Simulation summary

Mg6BiSb3 [Cm] | PET-OMAD-S (machine-learned potential) | formation enthalpy -0.35 eV atom⁻¹